Computed values

B4Y (space group P4/mbm, no. 127), F_B defect (site 2 of 3), substitution level 1/32; LDA; substitution energy 1.40 eV
In2SbBi (space group R3m), (11-20) surface, 9.5 Å film; LAK; calculated band gap 0.61 eV
IrSi2Ti (space group P21/m, no. 11), (010) slab, 4.0 Å slab; GGA-PBEsol; work function 4.92 eV
rock-salt IK, O_i^{0} defect, 32-atom simulation cell; GGA-PBEsol; largest shift of a host atom 0.687 Å
CoMnV2 (space group P4/mmm, no. 123), (110) slab, 4.0 Å slab; MACE-MPA-0 (machine-learned potential); surface energy 2.10 J/m2
CNTaTi (space group R3m, no. 160), (11-20) slab, 7.7 Å slab; GGA-PBEsol; mean distance to the nearest neighbour 2.067 Å; distance between the film's outermost nuclei 6.196 Å; shortest distance between two atoms 1.994 Å
CoFe5Ni2 (space group Cmm2, no. 35), (010) slab, 9.6 Å slab; vdW-DF-cx; work function 4.69 eV
K4SnTe4 (space group P-43m), As substituting for Te, 25% As; GGA-PBEsol; lattice constant a 7.062 Å; mean distance from the doped site to its nearest neighbour 2.562 Å; change in volume per atom -3.178 %
SbTe (space group P-3m1); PBE+D3(BJ); lattice constant a 4.295 Å; lattice constant c 23.34 Å; vs experiment: a = 4.26, c = 23.9 Å (BiSe type)
BaNb2O6 (space group P-31m, no. 162); GGA-PBEsol; mean electron mass 2.84 m_e
Se2TaTe2W (space group P3m1, no. 156), +2% biaxial strain in the (0001) plane; optB88-vdW (remark: doubtful); density of states within about 0.4 eV of the Fermi level 0.405 states/eV per atom
CoRh (space group P-6m2, no. 187); GGA-PBEsol (remark: doubtful); density of states within about 0.2 eV of the Fermi level 1.237 states/eV per atom
ZrTaC2 (space group R-3m), (11-20) surface, 8.0 Å film; GGA-PBEsol; density of states within about 0.2 eV of the Fermi level 0.294 states/eV per atom
HfTi2N3 (space group P-3m1), (10-10) surface, 10.7 Å film; GGA-PBE; density of states within about 0.2 eV of the Fermi level 0.460 states/eV per atom
AsIn2Sb (space group P-4m2, no. 115); HSEsol (remark: doubtful: it includes the strain energy of another functional's geometry); energy of mixing from InSb and InAs in the F-43m structure 24.73 meV/atom
Nb (space group Im-3m), (111) surface, 12.3 Å film; ADP (force field); surface energy 2.07 J/m2; vs experiment: Nb (Im-3m): mean surface energy = 2.1 J/m² (high temperature, printed temperature unit doubtful)